First-principles data

* In2CaAs [P4/mmm]: HSE06 (remark: without LO-TO splitting) top optical phonon 178 cm-1